Computed values

BaSi6ON8 [Imm2] | G0W0 with the Bethe-Salpeter equation (from r2SCAN) | calculated optical energy gap from BSE on top of G0W0 5.79 eV | lowest direct exciton energy (G0W0+BSE) 5.88 eV | calculated E_b of the optical-gap exciton 0.64 eV
SeSi2 [Cmcm, orthorhombic] | r2SCAN+D4 | compression modulus 37 GPa